Calculated properties

LiInO2 [R-3m] was studied in r2SCAN+rVV10, where its ΔE_f equals -1.99 eV per atom.
scandium titanium oxide (Sc2Ti2O7) [Fd-3m, #227] was studied in HSEsol, where its ΔE_f equals -3.46 eV per atom.